Relaxed structures from a DFT study of these cases:
- the reaction Cd* + F* + HNMe2(g) → Cd(NMe2)* + HF(g) at a top Cd atom (originally bonded to 7 F) on CdF2(111)
- the reaction Cd(NMe2)* + F* → Cd vacancy + CdF(NMe2)(g) at a top Cd atom (originally bonded to 7 F) on CdF2(111)
- the reaction Cd* + 2 F* → Cd vacancy + CdF2(g) at a top Cd atom (originally bonded to 7 F) on CdF2(111)
- the reaction Cd* + 2 F* + HNMe2(g) → Cd vacancy + CdF(NMe2)(g) + HF(g) at a top Cd atom (originally bonded to 7 F) on CdF2(111)
- the etch reaction CdF2(s) + HNMe2(g) → CdF(NMe2)(g) + HF(g) of bulk CdF2 (Fm-3m)
- the reaction Cd* + F* + Ga(NMe2)3(g) → Cd(NMe2)* + GaF(NMe2)2(g) at a top Cd atom (originally bonded to 7 F) on CdF2(111)
- the reaction Cd* + 2 F* + Ga(NMe2)3(g) → Cd vacancy + CdF(NMe2)(g) + GaF(NMe2)2(g) at a top Cd atom (originally bonded to 7 F) on CdF2(111)
- a top Cd atom (originally bonded to 7 F) carrying 1 NMe2 (the surface has 1 F fewer) on CdF2(111)

They can include metastable forms and reference structures, such as a clean host or a free molecule. Learned potentials proposed many of the starting structures, and made any amorphous part.

A slab (C2Cd36F71H6N), relaxed in r2SCAN+rVV10 with the first 24 atoms held:
116
Lattice="13.1402 0 0 6.5701 11.3798 0 0 0 27.5" pbc="T T F"
F 0 -0.001 6.001
F 6.57 0 6.001
F 3.285 1.897 6.001
F 9.856 1.896 6
F 6.569 3.794 6.001
F 13.14 3.795 6.001
F 3.284 5.689 6.001
F 9.854 5.689 6.001
F 6.571 7.588 6.001
F 13.14 7.586 6.001
F 9.855 9.484 6
F 16.425 9.484 6.001
Cd 2.191 0 6.79
Cd 8.761 0 6.79
Cd 5.476 1.897 6.79
Cd 12.045 1.897 6.79
Cd 2.19 3.793 6.79
Cd 8.761 3.793 6.791
Cd 5.476 5.689 6.791
Cd 12.046 5.69 6.79
Cd 8.76 7.586 6.79
Cd 15.331 7.586 6.79
Cd 5.476 9.483 6.79
Cd 12.046 9.483 6.789
F 7.664 9.479 7.542
F 4.39 0.001 7.563
F 10.951 0.005 7.564
F 7.671 1.892 7.58
F 14.232 1.904 7.561
F 4.379 3.793 7.568
F 10.948 3.799 7.567
F 7.656 5.685 7.572
F 14.227 5.691 7.581
F 4.381 7.576 7.572
F 10.956 7.588 7.563
F 14.242 9.483 7.565
F 5.487 1.913 9.121
F 12.029 1.915 9.116
F 8.754 3.801 9.121
F 15.335 3.809 9.12
F 5.47 5.685 9.132
F 12.023 5.692 9.135
F 8.768 7.57 9.102
F 15.339 7.583 9.121
F 12.07 9.476 9.116
F 18.601 9.476 9.103
F 8.757 11.372 9.08
F 15.343 11.365 9.132
Cd 7.681 9.508 9.831
Cd 7.657 1.919 9.923
Cd 14.221 1.904 9.869
Cd 4.373 3.786 9.898
Cd 10.94 3.802 9.897
Cd 7.645 5.683 9.914
Cd 14.257 5.692 9.924
Cd 4.384 7.562 9.92
Cd 10.954 7.577 9.89
Cd 14.249 9.478 9.894
Cd 10.965 11.372 9.87
Cd 17.512 11.377 9.888
F 13.117 0.001 10.624
F 3.251 1.838 10.614
F 6.605 7.631 10.617
F 9.872 9.463 10.625
F 6.591 0.018 10.666
F 9.833 1.905 10.677
F 6.577 3.825 10.728
F 13.143 3.82 10.672
F 3.298 5.706 10.731
F 9.788 5.693 10.715
F 13.159 7.567 10.681
F 16.459 9.431 10.707
F 4.302 3.662 12.145
F 7.74 9.604 12.148
F 10.935 0.012 12.203
F 14.197 1.876 12.166
F 10.952 3.803 12.206
F 10.966 7.579 12.207
F 14.242 9.493 12.199
F 10.953 11.339 12.167
F 7.635 1.95 12.274
F 14.288 5.682 12.285
F 7.527 5.778 12.34
F 4.527 7.509 12.319
Cd 6.711 7.794 12.88
Cd 13.128 0.061 12.972
Cd 3.249 1.835 12.96
Cd 9.831 1.919 12.999
Cd 13.123 3.795 13.001
Cd 9.843 5.699 13.007
Cd 13.169 7.582 13
Cd 9.917 9.504 12.974
Cd 16.445 9.474 12.997
Cd 13.158 11.372 12.992
Cd 6.463 3.797 13.105
Cd 3.307 5.591 13.121
F 2.192 0.002 13.793
F 8.777 0 13.779
F 5.424 1.748 13.795
F 12.014 1.912 13.79
F 15.224 3.652 13.82
F 8.79 3.846 13.794
F 12.036 5.703 13.785
F 15.354 7.649 13.79
F 8.81 7.667 13.778
F 12.077 9.469 13.789
F 5.525 9.564 13.763
N 5.082 5.073 14.455
H 5.486 7.166 14.544
H 4.214 3.255 15.122
C 5.685 6.241 15.108
H 6.761 6.138 15.297
C 4.664 4.154 15.533
H 5.21 6.447 16.077
H 5.517 3.844 16.151
H 3.929 4.629 16.195

A slab (C2Cd36F71H6N), relaxed in r2SCAN+rVV10 with the first 24 atoms held:
116
Lattice="13.1402 0 0 6.5701 11.3798 0 0 0 27.5" pbc="T T F"
F 0 -0.001 6.001
F 6.57 0 6.001
F 3.285 1.897 6.001
F 9.856 1.896 6
F 6.569 3.794 6.001
F 13.14 3.795 6.001
F 3.284 5.689 6.001
F 9.854 5.689 6.001
F 6.571 7.588 6.001
F 13.14 7.586 6.001
F 9.855 9.484 6
F 16.425 9.484 6.001
Cd 2.191 0 6.79
Cd 8.761 0 6.79
Cd 5.476 1.897 6.79
Cd 12.045 1.897 6.79
Cd 2.19 3.793 6.79
Cd 8.761 3.793 6.791
Cd 5.476 5.689 6.791
Cd 12.046 5.69 6.79
Cd 8.76 7.586 6.79
Cd 15.331 7.586 6.79
Cd 5.476 9.483 6.79
Cd 12.046 9.483 6.789
F 7.663 1.902 7.541
F 10.96 -0.001 7.563
F 1.102 1.897 7.565
F 4.38 3.803 7.574
F 10.957 3.791 7.564
F 7.656 5.694 7.572
F 14.227 5.688 7.581
F 4.38 7.586 7.567
F 10.947 7.581 7.566
F 7.671 9.488 7.581
F 14.232 9.475 7.562
F 10.951 11.374 7.564
F 2.204 0.016 9.133
F 8.756 0.008 9.08
F 5.461 1.902 9.104
F 12.071 1.904 9.117
F 2.198 3.797 9.122
F 8.768 3.81 9.102
F 5.469 5.695 9.132
F 12.023 5.687 9.135
F 8.754 7.578 9.121
F 15.336 7.57 9.12
F 5.487 9.466 9.122
F 12.029 9.464 9.116
Cd 7.681 1.871 9.831
Cd 4.371 0.002 9.888
Cd 10.965 0.008 9.869
Cd 1.109 1.902 9.894
Cd 4.384 3.818 9.92
Cd 10.954 3.803 9.891
Cd 7.645 5.697 9.914
Cd 14.257 5.688 9.923
Cd 10.939 7.577 9.897
Cd 17.513 7.593 9.898
Cd 7.657 9.46 9.922
Cd 14.221 9.475 9.869
F 9.872 1.916 10.625
F 6.604 3.748 10.617
F 16.391 9.541 10.613
F 13.117 11.378 10.625
F 3.319 1.95 10.707
F 13.159 3.813 10.681
F 3.298 5.673 10.733
F 9.789 5.688 10.716
F 6.577 7.554 10.729
F 13.144 7.56 10.671
F 9.832 9.475 10.677
F 6.591 11.361 10.666
F 7.74 1.777 12.147
F 17.442 7.717 12.146
F 10.954 0.041 12.168
F 1.102 1.886 12.2
F 10.966 3.801 12.207
F 10.953 7.578 12.206
F 14.197 9.503 12.167
F 10.934 11.368 12.203
F 4.527 3.87 12.321
F 7.528 5.602 12.34
F 14.288 5.698 12.286
F 7.635 9.429 12.274
Cd 6.711 3.586 12.882
Cd 0.018 0.008 12.991
Cd 3.305 1.906 12.997
Cd 9.918 1.875 12.975
Cd 13.169 3.798 13.001
Cd 9.842 5.681 13.009
Cd 13.123 7.584 13.001
Cd 9.831 9.46 12.998
Cd 16.39 9.544 12.96
Cd 13.128 11.319 12.972
Cd 16.447 5.789 13.121
Cd 6.463 7.582 13.105
F 2.207 0 13.779
F 5.526 1.815 13.764
F 12.076 1.911 13.789
F 2.213 3.731 13.79
F 8.81 3.713 13.779
F 12.035 5.677 13.786
F 8.79 7.533 13.795
F 15.225 7.728 13.819
F 12.015 9.469 13.79
F 18.564 9.631 13.795
F 15.333 11.378 13.793
H 5.506 4.221 14.549
N 5.081 6.31 14.458
C 5.684 5.146 15.118
H 17.353 8.13 15.12
H 6.757 5.259 15.323
C 4.661 7.231 15.533
H 5.196 4.933 16.078
H 3.925 6.758 16.195
H 5.514 7.543 16.151

A slab (C2Cd36F71H6N), relaxed in r2SCAN+rVV10 with the first 24 atoms held:
116
Lattice="13.1402 0 0 6.5701 11.3798 0 0 0 27.5" pbc="T T F"
F 0 -0.001 6.001
F 6.57 0 6.001
F 3.285 1.897 6.001
F 9.856 1.896 6
F 6.569 3.794 6.001
F 13.14 3.795 6.001
F 3.284 5.689 6.001
F 9.854 5.689 6.001
F 6.571 7.588 6.001
F 13.14 7.586 6.001
F 9.855 9.484 6
F 16.425 9.484 6.001
Cd 2.191 0 6.79
Cd 8.761 0 6.79
Cd 5.476 1.897 6.79
Cd 12.045 1.897 6.79
Cd 2.19 3.793 6.79
Cd 8.761 3.793 6.791
Cd 5.476 5.689 6.791
Cd 12.046 5.69 6.79
Cd 8.76 7.586 6.79
Cd 15.331 7.586 6.79
Cd 5.476 9.483 6.79
Cd 12.046 9.483 6.789
F 10.956 7.586 7.541
F 4.376 0.003 7.564
F 10.953 0.007 7.581
F 7.662 1.892 7.566
F 14.232 1.902 7.566
F 4.382 3.787 7.581
F 10.946 3.789 7.564
F 7.659 5.682 7.564
F 14.244 5.695 7.572
F 4.381 7.587 7.567
F 7.662 9.49 7.563
F 14.243 9.478 7.573
F 2.183 0.023 9.117
F 5.482 1.878 9.132
F 12.054 1.916 9.135
F 8.754 3.768 9.118
F 15.327 3.803 9.121
F 5.456 5.689 9.122
F 12.056 5.676 9.103
F 8.771 7.586 9.081
F 15.338 7.588 9.131
F 12.057 9.493 9.104
F 18.6 9.486 9.12
F 15.329 11.371 9.121
Cd 10.922 7.585 9.833
Cd 4.387 0.007 9.889
Cd 7.663 1.882 9.894
Cd 14.233 1.91 9.897
Cd 4.366 3.811 9.921
Cd 10.957 3.785 9.891
Cd 7.665 5.674 9.871
Cd 14.251 5.704 9.914
Cd 4.39 7.59 9.897
Cd 7.666 9.5 9.87
Cd 14.254 9.468 9.919
Cd 17.508 11.362 9.923
F 9.864 5.666 10.628
F 6.64 7.587 10.614
F 13.086 7.581 10.619
F 9.865 9.503 10.627
F 13.116 0.01 10.671
F 3.29 1.921 10.678
F 9.863 1.87 10.682
F 6.545 3.785 10.667
F 13.17 3.85 10.713
F 16.396 5.7 10.727
F 16.404 9.479 10.73
F 13.169 11.326 10.707
F 4.533 7.59 12.144
F 4.377 0.02 12.203
F 7.654 1.896 12.201
F 14.225 1.898 12.206
F 10.95 3.775 12.208
F 7.699 5.666 12.17
F 10.813 7.582 12.15
F 7.7 9.507 12.17
F 4.351 3.846 12.274
F 14.226 5.849 12.336
F 14.228 9.322 12.319
F 17.501 11.329 12.284
Cd 12.895 7.57 12.886
Cd 13.146 0.015 13.001
Cd 3.276 1.929 12.999
Cd 9.846 1.868 13.001
Cd 6.569 3.775 12.993
Cd 13.139 3.808 13.006
Cd 9.807 5.647 12.976
Cd 6.641 7.587 12.962
Cd 9.809 9.524 12.973
Cd 13.138 11.36 12.997
Cd 3.339 5.782 13.097
Cd 16.498 9.412 13.118
F 2.192 0.033 13.791
F 8.696 0.009 13.789
F 5.466 1.884 13.779
F 12.038 1.91 13.786
F 8.758 3.76 13.79
F 15.27 3.794 13.793
F 5.628 5.663 13.797
F 11.952 5.686 13.781
F 8.759 7.586 13.793
F 5.644 9.502 13.821
F 11.951 9.484 13.765
N 16.045 7.608 14.446
H 14.049 8.358 14.57
H 4.91 7.483 15.13
C 14.718 7.646 15.078
H 14.237 6.661 15.157
C 17.041 7.518 15.533
H 16.897 6.614 16.14
H 14.768 8.048 16.097
H 16.977 8.384 16.203

A slab (C2Cd36F71H6N), relaxed in r2SCAN+rVV10 with the first 24 atoms held:
116
Lattice="13.1402 0 0 6.5701 11.3798 0 0 0 27.5" pbc="T T F"
F 0 -0.001 6.001
F 6.57 0 6.001
F 3.285 1.897 6.001
F 9.856 1.896 6
F 6.569 3.794 6.001
F 13.14 3.795 6.001
F 3.284 5.689 6.001
F 9.854 5.689 6.001
F 6.571 7.588 6.001
F 13.14 7.586 6.001
F 9.855 9.484 6
F 16.425 9.484 6.001
Cd 2.191 0 6.79
Cd 8.761 0 6.79
Cd 5.476 1.897 6.79
Cd 12.045 1.897 6.79
Cd 2.19 3.793 6.79
Cd 8.761 3.793 6.791
Cd 5.476 5.689 6.791
Cd 12.046 5.69 6.79
Cd 8.76 7.586 6.79
Cd 15.331 7.586 6.79
Cd 5.476 9.483 6.79
Cd 12.046 9.483 6.789
F 17.518 11.375 7.542
F 4.387 0 7.567
F 1.103 1.897 7.561
F 7.665 1.903 7.563
F 4.385 3.787 7.581
F 10.947 3.802 7.563
F 7.662 5.695 7.566
F 14.236 5.689 7.568
F 10.944 7.588 7.579
F 17.513 7.581 7.572
F 7.671 9.486 7.564
F 14.236 9.473 7.571
F 5.489 1.879 9.135
F 12.04 1.889 9.081
F 2.202 3.805 9.12
F 8.742 3.811 9.117
F 5.468 5.695 9.122
F 12.054 5.708 9.121
F 8.741 7.59 9.133
F 15.329 7.58 9.131
F 5.478 9.467 9.104
F 12.056 9.481 9.121
F 8.784 11.375 9.117
F 15.313 11.378 9.102
Cd 10.964 0.026 9.832
Cd 1.109 1.888 9.869
Cd 7.655 1.895 9.891
Cd 4.371 3.813 9.924
Cd 10.937 3.802 9.87
Cd 7.654 5.699 9.895
Cd 14.233 5.68 9.897
Cd 10.974 7.59 9.922
Cd 17.498 7.578 9.92
Cd 7.668 9.474 9.889
Cd 14.24 9.462 9.913
Cd 10.964 11.375 9.897
F 9.83 1.901 10.626
F 13.107 3.734 10.614
F 16.447 9.534 10.618
F 6.583 11.36 10.626
F 3.307 1.913 10.672
F 6.544 3.799 10.682
F 9.861 5.716 10.667
F 16.433 5.71 10.731
F 6.509 7.589 10.707
F 13.165 7.607 10.728
F 9.874 9.468 10.677
F 13.175 11.324 10.714
F 11.016 0.124 12.148
F 14.163 5.556 12.145
F 4.388 0.007 12.206
F 1.098 1.854 12.167
F 7.65 1.906 12.207
F 10.914 3.776 12.169
F 7.671 5.701 12.2
F 7.684 9.475 12.203
F 4.346 3.836 12.285
F 11.012 7.587 12.274
F 17.382 7.674 12.32
F 14.38 9.41 12.338
Cd 16.534 9.707 12.883
Cd 0.059 0.02 12.972
Cd 3.296 1.883 13.001
Cd 9.843 1.961 12.975
Cd 13.106 3.731 12.961
Cd 6.551 3.815 13.001
Cd 9.84 5.701 12.992
Cd 6.554 7.599 12.997
Cd 9.888 9.474 12.999
Cd 13.155 11.373 13.008
Cd 16.329 5.66 13.121
Cd 13.197 7.495 13.102
F 8.805 0.083 13.78
F 5.491 1.896 13.785
F 12.046 1.899 13.793
F 2.121 3.633 13.82
F 8.733 3.812 13.789
F 11.944 5.571 13.795
F 5.517 5.74 13.789
F 8.753 7.6 13.779
F 12.077 9.536 13.795
F 18.661 9.566 13.764
F 8.788 11.361 13.79
N 14.991 6.943 14.453
H 16.608 8.333 14.553
H 13.855 5.279 15.122
C 15.695 8.056 15.103
H 15.067 8.943 15.264
C 14.406 6.121 15.532
H 13.707 6.704 16.148
H 16.087 7.764 16.086
H 15.185 5.725 16.196

A molecule (C2CdFH6N), relaxed in r2SCAN+rVV10:
11
C2CdFH6N
Cd -1.911 0.818 -0.237
F -3.651 1.582 -0.601
N -0.17 0.028 0.369
C 1.014 0.856 0.223
C 0.105 -1.342 -0.025
H 0.815 1.882 0.539
H 1.421 0.885 -0.801
H 1.809 0.462 0.871
H -0.779 -1.97 0.104
H 0.894 -1.75 0.621
H 0.454 -1.451 -1.064
